DFT results

Q: What does r²SCAN+rVV10 give for OH adsorbed on GaN(10-10), with one F on each top Ga and one H on each top N (associative (non-dissociative) adsorption at 1.01 nm⁻²) (remark: a bond of the surface opens)?
A: The total Bader charge summed over the adsorbate atoms, net of nuclear charge is -0.59 e, the adsorption-induced vacuum level shift is -0.20 eV and the adsorbate magnetic moment, Hirshfeld spin analysis, magnitude is 0.12 μB.

Q: What does ωB97M-V//ωB97X-D3(BJ) give for the gas-phase dissociation SbH(iPr)2⁻ → Sb(iPr)2⁻ + H (remark: not checked against measurements; the ion is at best metastable)?
A: The ΔE_diss(0 K) is 1.05 eV.

Q: What does LAK ΔSCF on r²SCAN geometries give for an O atom (of a hydroxyl; neighbours In at 2.11 Å (which has 5 O), In at 2.25 Å (4 O), In at 2.46 Å (5 O); H at 1.027 Å; 1.03 Å from the defect) at interstitial H (charge -1; as a hydroxyl; nearest metals In at 2.5 Å, In at 2.7 Å, In at 2.8 Å, In at 2.9 Å and In at 2.9 Å) in am-In2O3 (remark: a learned potential made the glass; it may ionize in a larger cell; metals trap two of the electrons, and in HSE06 such forms are almost never as stable as charge +1; includes a lasting rearrangement of the glass; without the cell's charged background, about 0.2 eV higher per unit of positive charge)?
A: The O 1s BE shift vs. mean O BE of the defect-free film is 0.69 eV.

Task: estimate the r²SCAN+rVV10//rev-vdW-DF2 result for the sublimation In2(C12H26N2O2)2(Me)2(s) → In2(C12H26N2O2)2(Me)2(g) (C12H26N2O2 has SMILES CN(C)CCN(CC(C)(C)[O-])CC(C)(C)[O-]) (hypothetical molecular crystal, P21/c, primitive cell containing 2 f.u., structure prototype: the Al analog) (remark: the same calculation in rev-vdW-DF2 missed its lab check on differences between like compounds).
Answer: energy of sublimation in the static-lattice approximation 188.4 kJ mol⁻¹ and ΔH_sub(298 K) estimated as ΔE_static − 2RT 183.4 kJ mol⁻¹